First-principles data

Calculations on an O atom (neighbours Ga at 1.95 Å (which has 5 O), Zn at 1.98 Å (4 O), Zn at 2.10 Å (5 O), In at 2.37 Å (6 O)) in a-InGaZnO4 obtained at a quenching rate of 270 K ps⁻¹ (pristine structure from quench run 4, 1 eV line broadening, absolute energy scale set by the measured peak of ZnO) with LAK with a full core hole on r²SCAN geometries (remark: not checked against measurements; a learned potential made the glass) yield a peak cross-section of the O K-edge absorption (1st of 3 peaks) of 1.13 Mb, a peak cross-section of the O K-edge absorption (2nd of 3 peaks) of 0.85 Mb and a peak cross-section of the O K-edge absorption (3rd of 3 peaks) of 0.59 Mb. With harmonic transition-state theory on rev-vdW-DF2, we obtain for the Langmuir–Hinshelwood step cyclo[C(O)CHCHCHCHCHCHCH](a) + O(a) → cyclo[C(O)CCHCHCHCHCHCH](a) + OH(a) over Cu(111) (remark: this method missed its lab check on barriers) a log10 of the forward rate constant in s⁻¹ (200 °C, per site at unit coverages) of 2.9, a log10 of the forward rate constant in s⁻¹ (300 °C, per site at unit coverages) of 4.8, a log10 of the forward rate constant in s⁻¹ (400 °C, per site at unit coverages) of 6.1 and a log10 of the backward rate constant in s⁻¹ (300 °C, per site at unit coverages) of 6.0. With r²SCAN+rVV10, we obtain for MeCHO adsorbed on bare Ru(0001) (undissociated, 0.99 molecules/nm²) (remark: at best metastable, as a reacted form is lower in r2SCAN+rVV10) a net Bader charge on the adsorbate of -0.56 e and a work function change on adsorption of -0.51 eV. With HSEsol, we obtain for the As–vacancy pair (E center) (Vac_Si–As_Si) in diamond cubic elemental silicon (ground-state configuration in each charge state) a transition level above valence band (+1/0) of 0.17 eV, a pressure coefficient of the transition level's height above the valence band (+1/0) of -21 meV/GPa and a pressure coefficient of the transition level's depth below the conduction band (+1/0) of 4 meV/GPa. With ωB97M-V//ωB97X-D3(BJ), we obtain for gaseous NO3 (name: the neutral radical of the nitrato ligand) (remark: spin-contaminated) a O 2p share of the orbital emptied by vertical ionization of 99 % and a root-mean-square radius of the orbital emptied by vertical ionization of 1.1 Å. Calculations on the reaction HCN* → CH* + N* on Si-terminated TaSi2(10-12) with harmonic transition-state theory on optB88-vdW//rev-vdW-DF2 (remark: the same calculation in rev-vdW-DF2 missed its lab check on barriers) yield a log10 of the forward rate constant in s⁻¹ (200 °C) of 4.9, a log10 of the forward rate constant in s⁻¹ (300 °C) of 6.3, a log10 of the forward rate constant in s⁻¹ (400 °C) of 7.4 and a log10 of the reaction probability per collision from the gas (300 °C) of 0.0. With PBEsol + Landauer transport, we obtain for a contact between two (111) faces of Al3Sc in the L12 structure with 8.1 hydrogen atoms per square nanometer in between (stacking from bottom to top, close-packed rows parallel, leads aligned) (remark: the same calculation in r2SCAN missed its lab check on sharp joins of pure metals; an idealized interface; a lower structure may exist) a specific resistance of 0.759 fΩ m², a mean electron reflection probability of 29.1 % and a Landauer conductance per area of 0.3836 ×10¹⁵ S/m². Calculations on the reaction AlClF* → AlF* + Cl* on Al/Ni-terminated NiAl(110) with optB88-vdW//rev-vdW-DF2 (remark: the same calculation in rev-vdW-DF2 missed its lab check; the saddle has no imaginary mode on a rigid slab) yield an activation barrier from the adsorbed reactant of 0.66 eV. With r²SCAN+rVV10 on rescaled rev-vdW-DF2 geometries, we obtain for Cl in place of one Rh atom 2.2 Å below the stepped Rh(211) surface (Cl relaxes off the site) (remark: the same calculation in rev-vdW-DF2 missed its lab check on pure metals; the slab may have a lower magnetic state; metastable, as the impurity lies over 1 eV lower away from the site) a substitution energy (Cl taken from gaseous HCl minus ½ H2, Rh returned to solid Rh) of 2.99 eV and a segregation energy (from the like site 4.5 Å deep, negative if this site is favored) of -0.63 eV. With DD-PBE0, we obtain for two H trapped at one O vacancy in amorphous In–Ga–Zn–O with an In:Ga:Zn cation ratio of 1:2:1 (remark: a learned potential made the glass; not checked against measurements) a standard deviation over sites of the lowest single-hop barrier (charge 0, from two H on metals to one H on metal and a hydroxyl) of 0.26 eV and a standard deviation over sites of the lowest single-hop barrier (charge 0, H moves among the metals) of 0.43 eV. With ωB97M-V/SMD//B3LYP-D4, we obtain for NH3-assisted hydrolysis of the Al–O bond in the Al2O3 cluster model Al(OH)2(H2O)-OAl(OH)2(H2O) in aqueous solution (microsolvated by 3 additional H2O, c(etchant) = 1 mol/L, bond hydrolysis) (remark: this method missed its lab check; the change with temperature is unreliable; the metal has fewer neighbors than in many solids, so may react far more easily than its film; the metal may hold too few waters; ωB97M-V's barriers on metals are below measured ones; forms with a further bridge, which can be much lower, were left out) a Gibbs energy barrier at 80 °C (largest rise from the reactants or any minimum reached first) of 39.3 kJ/mol and a log10 of the Eyring rate per bond in s⁻¹ (80 °C, 1 mol/L of etchant) of 7.1. With PBE0-D3(BJ)//ωB97X-D3(BJ), we obtain for the electron-induced heterolytic cleavage SiH2(NH2) → SiH(NH2)⁺ + H⁻ in the gas phase (remark: not checked against measurements) a thermochemical threshold energy at 0 K of 10.00 eV. With RPBE ΔSCF on r²SCAN+rVV10 geometries, we obtain for a Hf atom (bonded to 3 N and 5 C, and to N of the surface) of intact adsorbed HfCp(NMe2)3 on bare TiN(100) (coverage 0.86 per nm²) (remark: not checked against measurements; less sure for a transition metal in a compound) a core-level Hf 4f7/2 binding-energy shift (relative to Hf bonded to 3 N and 5 C in gaseous HfCp(NMe2)3, after adding the adsorbate-free surface's work function) of -1.31 eV. With RPBE ΔSCF on r²SCAN+rVV10 geometries, we obtain for a Cl atom (in Cl3Hf; bonded to Hf; Cl-Hf 2.33 Å) of reacted HfCl4 (split into Cl3Hf (on Al and Ru) and Cl (on Al and Ru)) on bare RuAl(110) surface (coverage 1.00 × 10¹⁴ cm⁻²) (remark: its lab check passed, but had no case like this; other products may be lower) a core-level Cl 2p3/2 binding energy (from the Fermi level, calibrated to one measured line) of 198.56 eV. Calculations on GaN (wurtzite), La content 33.3% of cation sites ((0001) layer biaxially strained by 0%, one quasi-random Ga32La16N48 structure, one polar domain) with r2SCAN (remark: not checked against measurements) yield a piezoelectric constant e33 of 0.95 C/m², a piezoelectric constant e31 of -0.95 C/m², a piezoelectric constant e15 of -0.68 C/m² and a piezoelectric constant e31,f of a clamped film of -1.40 C/m². With r²SCAN+rVV10, we obtain for the reaction O-H* + Hf(NMe2)4 → O-Hf(NMe2)3* + HNMe2 (Hf(NMe2)4 = tetrakis(dimethylamido)hafnium) at a full inhibitor layer of 3-hexyne (bound by hexyne + H* → C6H11*; 2.5 per nm²), less one molecule per cell, on a-HfO2 (6.7 OH/nm²) (1.19 nm² supercell) (remark: one patch of a glass that a learned potential made) a reacting H-N distance at the transition state of 1.51 Å, a reacting Hf-O distance at the transition state of 2.46 Å, a reacting O-H distance at the transition state of 1.09 Å and a reacting Hf-N distance at the transition state of 2.19 Å. With HSE06 on r²SCAN geometries, we obtain for an O atom (bonded to 3 Ga; 3.73 Å from the defect) at interstitial H (charge -1; as a hydroxyl; nearest metals Ga at 2.4 Å, Ga at 2.5 Å, In at 2.7 Å, In at 2.7 Å and Ga at 2.7 Å) in amorphous In-Ga oxide (In:Ga = 1:1) (remark: such values missed their lab check; a learned potential made the glass; metals trap two of the electrons, and in HSE06 such forms are almost never as stable as charge +1; includes a lasting rearrangement of the glass) a quadrupole coupling C_Q of ¹⁷O of 5.64 MHz. Calculations on AlN with the flat-layer hexagonal structure, held unbuckled (relaxed lattice, no epitaxial constraint) with RPA@r²SCAN on r²SCAN+rVV10 geometries (remark: not checked against measurements) yield an energy relative to the wurtzite phase of 237.4 meV per formula unit. Calculations on the reaction SiHCl3(g) → SiHCl2* + Cl* (dissociative adsorption; SiHCl2 goes to the Ge atom and Cl to the Si atom) at the two atoms of one dimer (bare Si and bare Ge) on H-terminated Si0.75Ge0.25(001)-(2×1) apart from the reaction site, pseudomorphically strained to Si (−1.0%) (2.36 nm² surface cell) with HSE06-D3(BJ)//r²SCAN+rVV10 (remark: r2SCAN+rVV10 missed its lab check on barriers; one random arrangement of the alloy) yield an activation barrier (from the adsorbed state) of 0.23 eV, a transition-state energy (relative to the separated reactants) of -0.31 eV, a reverse barrier of 2.08 eV and an overall barrier (largest rise from any state to a later one) of 0.23 eV. Calculations on the etch step *IrF3 + *F → IrF4(g) (the Ir is an adatom, and takes F from the terrace) on F-covered Ir(111) (3.9 F atoms per nm² on the terrace) (1.02 nm² surface cell) with r²SCAN+rVV10 (remark: not checked against measurements; a higher saddle may lie on the way; the open-shell product is less sure) yield an overall barrier (largest rise from any state to a later one, desorption included) of 3.16 eV. With transition-state theory on ωB97M-V//r²SCAN+rVV10 (no better than guessing on published processes), we obtain for the initial uptake of SiCl4 with no inhibitor on Si(100)-(2×1), with one H on each dimer atom versus amorphous SiO2 with 4.1 OH per nm² (precursor at 10 Pa) (remark: r2SCAN+rVV10 missed its lab check on sticking probabilities; first steps on ideal surfaces, not a film's selectivity; one patch of a glass that a learned potential made; the limits are for a further step that takes 1 s or no time; the reference surface relaxed to a lower form; the slab has a lower form; this approach missed its lab check on selectivity; uptake on H-terminated Si may be too high) a lower limit of log10 of the uptake rate on H-terminated Si over that on SiO2 (400 °C) of -8.4, a lower limit of log10 of the uptake rate on H-terminated Si over that on SiO2 (500 °C) of -7.2, a lower limit of log10 of the uptake rate on H-terminated Si over that on SiO2 (600 °C) of -6.2, a upper limit of log10 of the uptake rate on H-terminated Si over that on SiO2 (400 °C) of -5.5, a upper limit of log10 of the uptake rate on H-terminated Si over that on SiO2 (500 °C) of -4.7 and a upper limit of log10 of the uptake rate on H-terminated Si over that on SiO2 (600 °C) of -4.1. Calculations on the gas-phase reaction Al(dmap)I2 → Al(CH3N(CH2)CH2CH(CH3)O)I + HI (dmap: 1-dimethylamino-2-propoxide) with ωB97M-V//PBE0-D3(BJ) (remark: not checked against measurements) yield a reaction enthalpy at 298 K of 276.6 kJ/mol. With DD-RSH-CAM, we obtain for a Ru interstitial in sinoite (disilicon dinitride oxide) (remark: a lower state may be missing; less sure for a partly filled d or f shell; a charge may not be stable; the carriers may be the host's own; the host's gap may be too wide; this method missed its lab check) a transition level above valence band (+3/+2) of 0.23 eV and a transition level below conduction band (+3/+2) of 7.88 eV. With r²SCAN+rVV10, we obtain for the reaction OH* + EtSH → SEt* + H2O (surface group's replacement) on hydroxylated bixbyite Y2O3(111), with 3.1 bridging OH per nm² (1.94 nm² cell) (remark: the product isn't quite the equation's) a length of the new Y-S bond in the product of 3.02 Å. With HSE06 ΔSCF on r²SCAN geometries, we obtain for an O atom (neighbours In at 2.09 Å (which has 6 O), Zn at 2.15 Å (5 O), In at 2.21 Å (6 O), In at 2.29 Å (6 O)) in amorphous indium gallium zinc oxide with an atomic ratio of In:Ga:Zn = 3:1:2 (non-defective cell, melt-quench realization 7) (remark: not checked against measurements; a learned potential made the glass) a core-level O 1s binding-energy shift (relative to its element's mean in the defect-free film) of -0.48 eV. Calculations on the reaction Ge-S + H2O → Ge-OH + H-S of one molecule with one Ge-S bond in GeS2 (amorphous) (at one 2.14 Å bond picked for a low transition state and for a low product, with the attacked Ge bonded to 3 S, and the leaving S to 2 Ge at an angle of 100° to the bond, at the transition state) with r²SCAN+rVV10 (remark: a learned potential made the glass; the attacked bond doesn't fully break) yield an imaginary wavenumber with the rest of the glass held still of 1098 cm-1, a distance from the attacked Ge to the leaving S of 2.30 Å, a distance from the attacked Ge to the molecule's O of 1.86 Å, a distance from the molecule's O to the transferred H of 1.36 Å and a distance from the leaving S to the transferred H of 1.57 Å. Calculations on the reaction Mo(N(CH3)2)N* → MoN* + N(CH3)2* on Mo/N-terminated β-Mo2N(001) with rev-vdW-DF2 (remark: this method missed its lab check) yield an activation barrier from the adsorbed reactant of 1.20 eV. With CCSD(T)//ωB97X-D3(BJ), we obtain for gas-phase dissociative attachment (e + GaCl(NH3) → NH3 + GaCl⁻) (remark: not checked against measurements) a thermochemical threshold energy at 0 K of 0.18 eV. Calculations on an O atom (bonded to 2 In, 1 Ga and 1 Zn; 2.78 Å from the defect) at an O vacancy holding two H (charge +2; as one H on metal and a hydroxyl; the missing O was bonded to 3 In and 1 Zn; nearest metals In at 1.9 Å, In at 2.3 Å, Zn at 2.6 Å, In at 2.8 Å and In at 3.4 Å) in amorphous In-Ga-Zn oxide (In:Ga:Zn = 10:1:1) with r2SCAN (remark: not checked against measurements; a learned potential made the glass; without the cell's charged background, about 0.2 eV higher per unit of positive charge; with the core hole its sign may differ) yield an initial-state O 1s binding-energy shift (relative to its element's mean in the defect-free film) of -0.45 eV and an initial-state O 1s binding-energy shift (relative to the same atom without the defect) of 0.03 eV. With transition-state theory on rev-vdW-DF2//r²SCAN+rVV10, we obtain for bis(tert-butylimido)bis(dimethylamido)molybdenum adsorbed on a full inhibitor layer of pyridine (bound by pyridine → C5H4N* + ½ H2; 4.6 per nm²), less one molecule per cell, on bare Mo(110) (1.54 nm² cell, gas at 10 Pa) (remark: not checked against measurements; its electronic state is in doubt; with estimated vibrations) a log10 of the equilibrium fractional coverage by the intact molecule, ignoring reactions (250 °C) of -9.1. Calculations on the reaction N-H* + AlH3(NMe3) → N-AlH2(NMe3)* + H2 (AlH3(NMe3) = trihydrido(trimethylamine)aluminium) on amorphous Si3N4 with 4.3 NH2 and 4.3 NH per nm² (1.16 nm² cell, gas at 10 Pa) with transition-state theory on optB88-vdW//r²SCAN+rVV10 (remark: r2SCAN+rVV10 missed its lab check on sticking probabilities; its edge-sharing tetrahedra may be unusually reactive; one patch of a glass that a learned potential made; the slab has a lower form; with estimated vibrations) yield a log10 of the rate constant of the reaction from the adsorbed state in s⁻¹ (250 °C) of 1.6. With r2SCAN, we obtain for an extra Na atom in amorphous SiOCN with 11% H (charge +1, Fermi level at mid-gap, mean over cells' lowest sites) (remark: not checked against measurements; the glass is a bond-switching model; the glass settled further in some cells) a solution energy (against bulk Na) of -1.39 eV and a solution energy (against a free Na atom) of -2.47 eV.